Computed values

Formula  Symmetry  System  Method  DOS within ~0.2 eV of E_F [states/eV per atom]
Zr2SSeTe2  No. 156  under biaxial strain of -3% in the (0001) plane  HSE06  0.168
Na2Ga2SSe3  No. 160  -  HSE06+D3(BJ)  0.817